With PBE, we obtain for Sn7Th10 (P-31m, trigonal) a V/N of 30.8 Å³/atom. Calculations on silver plumbite (C2/c, monoclinic) with HSE06 yield a calculated band gap of 2.13 eV. With the study of a defect (r²SCAN+rVV10, against HSE06's band edges), we obtain for the hydrogen interstitial in AcKSiSe4 (P21, monoclinic) a defect formation energy for a midgap Fermi level, minimized over the allowed atomic chemical potentials of 1.86 eV and a formation energy of H_i⁺ at the VBM of 0.34 eV. Calculations on a (110)-oriented Cr3Si-type PtV3 surface with PBE yield a surface energy σ of 2.80 J/m2.